LDA run on CdHgMg4S4Se2 (space group Pm) (remark: doubtful: it includes the strain energy of another functional's geometry) finished: energy of mixing ΔE_mix (reference states: HgMg2S2Se and CdMg2S2Se, both in space group R3m) = 0.057 meV per atom